Calculated properties

GdRhTe [#216]
functional: DFT-r2SCAN
average net Bader charge per Gd atom: 1.53 e
average net Bader charge per Rh atom: -0.89 e
average net Bader charge per Te atom: -0.64 e

SOF2 [P21/c]
functional: r2SCAN+rVV10 shifted to the HSE06 gap
refractive index along the b axis at 589 nm: 1.51
refractive index at 589 nm in a direction 6° from the a axis: 1.56
n (λ = 589 nm, E nearly ⊥ ab): 1.58

Ca5AgZn4 [#123]
functional: DFT-r2SCAN
average Bader volume per Ca atom: 15.4 Å3
average Bader volume per Ag atom: 35.2 Å3
average Bader volume per Zn atom: 33.3 Å3

Cu2CrSiS4 [I-42m]
functional: DFT-r2SCAN
V/N: 18.2 Å³/atom

C15H15N3O2S [#2]
functional: r2SCAN+rVV10 shifted to the HSE06 gap
calculated absorption onset energy minus bandgap: 0.00 eV
absorption threshold for vertical transitions at α = 10 μm⁻¹: 3.29 eV
direct absorption coefficient at 589 nm: 0.00 per μm
ideal solar cell efficiency for a 0.5 μm thick absorber with direct absorption only: 2.4 %

SmPdCd [P-62m]
functional: DFT-r2SCAN
density of electronic states at ε_F: 0.70 per eV per atom

Hf2Pd2Ag2InAl [P-4m2]
functional: DFT-r2SCAN
optical dielectric constant (real part, 633 nm): -2.6
imaginary part of the dielectric function at 633 nm: 14

Sc6CrGa2 [#189]
functional: DFT-r2SCAN
ratio of absorption cross-section to particle volume for a small sphere suspended in water at wavelengths of 400 to 700 nm: 18 μm²/μm³
ratio of absorption cross-section to particle volume for a small sphere suspended in water at wavelengths of 700 to 1350 nm: 6.1 μm²/μm³

Sr2YZrAs4 [#10]
functional: r2SCAN+rVV10
C44: 51.2 GPa
C55: 50.5 GPa
C66: 37.9 GPa
C15: -21.2 GPa
C25: 21.8 GPa
C35: -0.4 GPa

Sr2Si [#194]
functional: DFT-HSE06
calculated E_gap: 0.00 eV

Ba2Cu6P3 [#189]
functional: DFT-r2SCAN
optical dielectric constant (real part, 633 nm): 8.1
imaginary part of the dielectric function at 633 nm: 13

Nb2IrSi2 [#127], 193Ir Mössbauer parameters
functional: DFT-r2SCAN
δ_IS (Ir, rel. to Ir metal): 0.06 mm/s

Cs3HgMn2Br9 [#160]
functional: r2SCAN+U+rVV10
valence-band separation E_v1 − E_v2 within the VBM spin channel: 0.09 eV

Li2ZnAt4 [#121]
functional: r2SCAN+rVV10
energy spacing of the two uppermost valence bands: 0.00 eV

NiPt2Cu [#123]
functional: DFT-r2SCAN
formation energy per atom: -0.13 eV/atom

Ca3Cu2In3 [#12]
functional: DFT-r2SCAN
C46: -0.6 GPa